Calculated properties

r²SCAN gives Rb<sub>2</sub>Na<sub>3</sub>IO<sub>6</sub> (C2/m) an electric field gradient (EFG) V<sub>zz</sub> at rubidium nuclei of 10.6 ×10²¹ V/m², an EFG asymmetry parameter η at the Rb site of 0.82, an absolute value of eQV_zz/h at the rubidium nucleus of 34.2 MHz, a highest ν<sub>NQR</sub>(Rb) of 18.9 MHz, an electric field gradient (EFG) V<sub>zz</sub> at iodine nuclei of -3.57 ×10²¹ V/m² and an EFG asymmetry parameter η at the I site of 0.19.
r²SCAN gives Sc<sub>2</sub>PdGa<sub>3</sub> (Fmmm) an electric field gradient (EFG) V<sub>zz</sub> at palladium nuclei of 9.36 ×10²¹ V/m², an EFG asymmetry parameter η at the Pd site of 0.06, an absolute value of eQV_zz/h at the palladium nucleus of 149 MHz and a highest ν<sub>NQR</sub>(Pd) of 44.8 MHz.
r²SCAN predicts that Y<sub>3</sub>MgIr<sub>2</sub> (P4/mmm) has an electric field gradient (EFG) V<sub>zz</sub> at magnesium nuclei of 0.85 ×10²¹ V/m², an EFG asymmetry parameter η at the Mg site of 0.00, an absolute value of eQV_zz/h at the magnesium nucleus of 4.07 MHz and a highest ν<sub>NQR</sub>(Mg) of 1.22 MHz.
r2SCAN+rVV10 gives NaTl<sub>2</sub>InCl<sub>6</sub> (I4/m) an electric field gradient (EFG) V<sub>zz</sub> at indium nuclei of 1.52 ×10²¹ V/m², an EFG asymmetry parameter η at the In site of 0.00, an absolute value of eQV_zz/h at the indium nucleus of 28.4 MHz and a highest ν<sub>NQR</sub>(In) of 4.73 MHz.
r2SCAN+rVV10 predicts that Na<sub>3</sub>Ba<sub>3</sub>SbAs<sub>2</sub> (P-62m) has an electric field gradient (EFG) V<sub>zz</sub> at arsenic nuclei of -3.30 ×10²¹ V/m², an EFG asymmetry parameter η at the As site of 0.00, an absolute value of eQV_zz/h at the arsenic nucleus of 24.8 MHz and a highest ν<sub>NQR</sub>(As) of 12.4 MHz.
r2SCAN+rVV10 predicts that CaGeBr<sub>4</sub> (C2/m) has an electric field gradient (EFG) V<sub>zz</sub> at calcium nuclei of 0.71 ×10²¹ V/m², an EFG asymmetry parameter η at the Ca site of 0.28, an absolute value of eQV_zz/h at the calcium nucleus of 0.705 MHz, a highest ν<sub>NQR</sub>(Ca) of 0.150 MHz, an electric field gradient (EFG) V<sub>zz</sub> at germanium nuclei of 0.81 ×10²¹ V/m² and an EFG asymmetry parameter η at the Ge site of 0.43.
r²SCAN gives FeAsS (P2<sub>1</sub>/c) an electric field gradient (EFG) V<sub>zz</sub> at iron nuclei of -5.84 ×10²¹ V/m², an EFG asymmetry parameter η at the Fe site of 0.26, an electric field gradient (EFG) V<sub>zz</sub> at arsenic nuclei of 24.4 ×10²¹ V/m², an EFG asymmetry parameter η at the As site of 0.22, an absolute value of eQV_zz/h at the arsenic nucleus of 183 MHz and a highest ν<sub>NQR</sub>(As) of 92.4 MHz.
r2SCAN+rVV10 gives CsK2ScCl6 (R3) an electric field gradient (EFG) V<sub>zz</sub> at cesium nuclei of 4.70 ×10²¹ V/m², an EFG asymmetry parameter η at the Cs site of 0.00, an absolute value of eQV_zz/h at the cesium nucleus of 0.390 MHz, a highest ν<sub>NQR</sub>(Cs) of 0.084 MHz, an electric field gradient (EFG) V<sub>zz</sub> at scandium nuclei of -0.155 ×10²¹ V/m² and an EFG asymmetry parameter η at the Sc site of 0.00.
r²SCAN predicts that Ta<sub>2</sub>NbAl<sub>2</sub> (P4/mbm) has an electric field gradient (EFG) V<sub>zz</sub> at tantalum nuclei of 6.84 ×10²¹ V/m², an EFG asymmetry parameter η at the Ta site of 0.71, an absolute value of eQV_zz/h at the tantalum nucleus of 524 MHz, a highest ν<sub>NQR</sub>(Ta) of 106 MHz, an electric field gradient (EFG) V<sub>zz</sub> at niobium nuclei of 1.05 ×10²¹ V/m² and an EFG asymmetry parameter η at the Nb site of 0.00.
r2SCAN+U gives CrZrSnO<sub>6</sub> (P4<sub>2</sub>nm) an electric field gradient (EFG) V<sub>zz</sub> at chromium nuclei of -9.09 ×10²¹ V/m², an EFG asymmetry parameter η at the Cr site of 0.39, an absolute value of eQV_zz/h at the chromium nucleus of 33.0 MHz, a highest ν<sub>NQR</sub>(Cr) of 16.9 MHz, an electric field gradient (EFG) V<sub>zz</sub> at zirconium nuclei of 8.19 ×10²¹ V/m² and an EFG asymmetry parameter η at the Zr site of 0.17.
r²SCAN gives Pd<sub>5</sub>Au<sub>6</sub>In (Cmmm) an electric field gradient (EFG) V<sub>zz</sub> at indium nuclei of 4.53 ×10²¹ V/m², an EFG asymmetry parameter η at the In site of 0.26, an absolute value of eQV_zz/h at the indium nucleus of 84.6 MHz and a highest ν<sub>NQR</sub>(In) of 14.0 MHz.
r2SCAN+rVV10 gives CsNd2CuSe4 (Cmcm) an electric field gradient (EFG) V<sub>zz</sub> at cesium nuclei of -3.97 ×10²¹ V/m², an EFG asymmetry parameter η at the Cs site of 0.35, an absolute value of eQV_zz/h at the cesium nucleus of 0.329 MHz, a highest ν<sub>NQR</sub>(Cs) of 0.070 MHz, an electric field gradient (EFG) V<sub>zz</sub> at copper nuclei of -2.55 ×10²¹ V/m² and an EFG asymmetry parameter η at the Cu site of 0.65.
r²SCAN gives Ag<sub>2</sub>SbPS<sub>4</sub> (Cm) an electric field gradient (EFG) V<sub>zz</sub> at antimony nuclei of -22.4 ×10²¹ V/m², an EFG asymmetry parameter η at the Sb site of 0.14, an absolute value of eQV_zz/h at the antimony nucleus of 294 MHz and a highest ν<sub>NQR</sub>(Sb) of 87.9 MHz.
r2SCAN+U gives orthorhombic ZnInMoO4 (Imma) an electric field gradient (EFG) V<sub>zz</sub> at zinc nuclei of -0.93 ×10²¹ V/m², an EFG asymmetry parameter η at the Zn site of 0.54, an absolute value of eQV_zz/h at the zinc nucleus of 2.73 MHz, a highest ν<sub>NQR</sub>(Zn) of 0.780 MHz, an electric field gradient (EFG) V<sub>zz</sub> at indium nuclei of -2.63 ×10²¹ V/m² and an EFG asymmetry parameter η at the In site of 0.40.
r2SCAN+rVV10 predicts that C<sub>18</sub>H<sub>19</sub>NO (P-1) has an electric field gradient (EFG) V<sub>zz</sub> at oxygen nuclei of 20.2 ×10²¹ V/m², an EFG asymmetry parameter η at the O site of 0.66, an absolute value of eQV_zz/h at the oxygen nucleus of 12.5 MHz, a highest ν<sub>NQR</sub>(O) of 3.51 MHz, an electric field gradient (EFG) V<sub>zz</sub> at nitrogen nuclei of -10.3 ×10²¹ V/m² and an EFG asymmetry parameter η at the N site of 0.77.
r²SCAN gives Fe5Ni4 (I4/mmm) an electric field gradient (EFG) V<sub>zz</sub> at nickel nuclei of -1.33 ×10²¹ V/m², an EFG asymmetry parameter η at the Ni site of 0.47, an absolute value of eQV_zz/h at the nickel nucleus of 5.22 MHz and a highest ν<sub>NQR</sub>(Ni) of 2.70 MHz.
r²SCAN gives Ca<sub>3</sub>AuSn<sub>3</sub>Ge<sub>2</sub> (P-62m) an electric field gradient (EFG) V<sub>zz</sub> at germanium nuclei of -14.9 ×10²¹ V/m², an EFG asymmetry parameter η at the Ge site of 0.00, an absolute value of eQV_zz/h at the germanium nucleus of 70.4 MHz and a highest ν<sub>NQR</sub>(Ge) of 11.7 MHz.
r²SCAN predicts that W5RhIr4 (P4/mmm) has an electric field gradient (EFG) V<sub>zz</sub> at rhodium nuclei of -1.87 ×10²¹ V/m² and an EFG asymmetry parameter η at the Rh site of 0.00.
r2SCAN+U gives inverse spinel NiGa<sub>2</sub>O<sub>4</sub> (Imma) an electric field gradient (EFG) V<sub>zz</sub> at nickel nuclei of 5.82 ×10²¹ V/m², an EFG asymmetry parameter η at the Ni site of 0.06, an absolute value of eQV_zz/h at the nickel nucleus of 22.8 MHz and a highest ν<sub>NQR</sub>(Ni) of 11.4 MHz.
r²SCAN predicts that Ta<sub>6</sub>RhPd (Pm-3) has an electric field gradient (EFG) V<sub>zz</sub> at tantalum nuclei of 17.9 ×10²¹ V/m², an EFG asymmetry parameter η at the Ta site of 0.37, an absolute value of eQV_zz/h at the tantalum nucleus of 1375 MHz, a highest ν<sub>NQR</sub>(Ta) of 290 MHz, an electric field gradient (EFG) V<sub>zz</sub> at rhodium nuclei of 0.00 ×10²¹ V/m² and an electric field gradient (EFG) V<sub>zz</sub> at palladium nuclei of 0.00 ×10²¹ V/m².
r²SCAN predicts that Y<sub>2</sub>RuZn<sub>6</sub> (P-3m1) has an electric field gradient (EFG) V<sub>zz</sub> at zinc nuclei of -3.90 ×10²¹ V/m², an EFG asymmetry parameter η at the Zn site of 0.10, an absolute value of eQV_zz/h at the zinc nucleus of 11.5 MHz and a highest ν<sub>NQR</sub>(Zn) of 3.44 MHz.
r²SCAN gives Zr<sub>6</sub>Cu<sub>5</sub>Ga (Immm) an electric field gradient (EFG) V<sub>zz</sub> at gallium nuclei of -0.89 ×10²¹ V/m², an EFG asymmetry parameter η at the Ga site of 0.29, an absolute value of eQV_zz/h at the gallium nucleus of 3.70 MHz and a highest ν<sub>NQR</sub>(Ga) of 1.88 MHz.
r²SCAN predicts that YTiO3F (C2/m) has an electric field gradient (EFG) V<sub>zz</sub> at yttrium nuclei of 8.70 ×10²¹ V/m², an EFG asymmetry parameter η at the Y site of 0.50, an electric field gradient (EFG) V<sub>zz</sub> at titanium nuclei of -1.58 ×10²¹ V/m², an EFG asymmetry parameter η at the Ti site of 0.21, an absolute value of eQV_zz/h at the titanium nucleus of 9.42 MHz and a highest ν<sub>NQR</sub>(Ti) of 2.01 MHz.
r2SCAN+rVV10 gives C<sub>4</sub>H<sub>8</sub>ClLiO<sub>2</sub> (P2<sub>1</sub>2<sub>1</sub>2<sub>1</sub>) an electric field gradient (EFG) V<sub>zz</sub> at lithium nuclei of -0.043 ×10²¹ V/m², an EFG asymmetry parameter η at the Li site of 0.85, an absolute value of eQV_zz/h at the lithium nucleus of 0.041 MHz, a highest ν<sub>NQR</sub>(Li) of 0.023 MHz, an electric field gradient (EFG) V<sub>zz</sub> at chlorine nuclei of 2.25 ×10²¹ V/m² and an EFG asymmetry parameter η at the Cl site of 0.81.